Computed values

Q: What does HSE06 hybrid DFT give for the (Hf_Al–H_i) defect complex in θ-alumina (charge -1, spin 1/2, on the Al site with 6 O at a mean 1.93 Å, about Cs symmetry, nucleus: O with 3 Al at 1.79 Å, 3.27 Å from the atom with the most spin)?
A: The isotropic part of the ¹⁷O hyperfine tensor is -10.1 MHz, the anisotropic part b of the ¹⁷O hyperfine interaction (A∥ = a_iso + 2b) is -1.68 MHz, the quadrupolar coupling constant χ of oxygen-17 is 2.95 MHz, the asymmetry parameter η is 0.21, the Voronoi spin population of the atom is 0.010 electrons and the s-orbital spin population in the atom's PAW sphere is 0.001 electrons.

Q: What does DD-PBE0 on HSE06 geometries give for the (Al_Hf–Cu_i) defect complex in monoclinic hafnium oxide (P21/c) (charge +1, spin 1/2, about C1 symmetry, nucleus: O with 1 Cu at 1.95 Å and 3 Hf at 2.14 to 2.23 Å, 1.95 Å from the atom with the most spin)?
A: The isotropic part of the ¹⁷O hyperfine tensor is -38.2 MHz, the anisotropic part b of the ¹⁷O hyperfine interaction (A∥ = a_iso + 2b) is -15.5 MHz, the quadrupolar coupling constant χ of oxygen-17 is -3.18 MHz and the Voronoi spin population of the atom is 0.085 electrons.

Q: What does r2SCAN on HSE06 geometries give for the (O_C–Sn_C) defect complex in diamond (carbon) (charge -1, spin 1/2, about C1 symmetry, nucleus: O with 1 C at 1.30 Å and 1 Sn at 1.84 Å, part of the defect, 1.87 Å from the atom with the most spin) (remark: in a test radical the isotropic part was over 25% off the all-electron value)?
A: The isotropic part of the ¹⁷O hyperfine tensor is -200 MHz and the anisotropic part b of the ¹⁷O hyperfine interaction (A∥ = a_iso + 2b) is -10.1 MHz.

Q: What does HSE06 hybrid DFT give for the (Ca_Ga–V_O) defect complex in beta-gallium oxide (C2/m) (charge +3, spin 1, on the Ga site with 4 O at a mean 1.84 Å and the O site with 3 Ga at a mean 1.91 Å, about C1 symmetry, nucleus: O with 2 Ga at 1.91 to 2.07 Å and 1 Ca at 2.37 Å, with the most spin, mean of 2 alike)?
A: The isotropic part of the ¹⁷O hyperfine tensor is -28.7 MHz, the anisotropic part b of the ¹⁷O hyperfine interaction (A∥ = a_iso + 2b) is -62.9 MHz, the quadrupolar coupling constant χ of oxygen-17 is -12.5 MHz, the asymmetry parameter η is 0.42, the Voronoi spin population of the atom is 0.833 electrons and the s-orbital spin population in the atom's PAW sphere is 0.013 electrons.